DFT results

- Zr3S3SeTe2 (space group Cm, monoclinic), under biaxial strain of +3% in the (001) plane, other dimensions fixed: r2SCAN+D3(BJ) ⟨dNN⟩ 2.687 Å, distance from zirconium to the closest atom in its first coordination shell 2.584 Å, distance from zirconium to the furthest atom in its first coordination sphere 2.977 Å
- NbAu (space group P21/m): HSE density of states N(E) averaged over approximately EF ± 0.2 eV 0.622 states/eV per atom, average Fermi velocity 5.224 10⁵ m/s
- Tl2HSBr (space group P4mm, tetragonal): HSE electron band mass 0.33 m0
- Mo4Pt3Cu (space group Cmm2): vdW-DF-cx density of states N(E) averaged over approximately EF ± 0.2 eV 0.652 states/eV per atom
- 33R-silicon carbide: SG4 computed minimum direct band gap 2.919 eV [observed: SiC (3C, F-43m): smallest direct gap = 6.0 eV (298 K)]
- CrTi4 (space group I4/m, tetragonal): vdW-DF-C09 (remark: doubtful: it includes the strain energy of another functional's geometry) formation enthalpy 0.02 eV/atom
- AgAuS (space group P21/m), +1% biaxial strain in the (100) plane: r2SCAN+D3(BJ) (remark: without LO-TO splitting) top zone-centre optical mode 323 cm⁻¹
- Ga5CoHf (space group P4/mmm, tetragonal): r2SCAN+rVV10 atomic volume 15.5 Å³/atom
- C15 Cr2Ti, +1% uniaxial strain parallel to [111]: LDA density of states N(E) averaged over approximately EF ± 0.2 eV 0.549 states/eV per atom, E_strained − E_unstrained 0.612 meV per atom, σ (uniaxial, tension positive) 2.124 GPa
- Ti2ZrNb3N6 (space group P4/mmm, tetragonal): PET-OMat-S (machine-learned potential) (remark: without LO-TO splitting) top zone-centre optical mode 617 cm⁻¹
- Fr2SbIBr4 (space group I4mm, tetragonal): HSE K0 7 GPa
- AgCoPd2As2 (space group P-4m2): GGA-PBEsol (remark: without LO-TO splitting) top zone-centre optical mode 231 cm⁻¹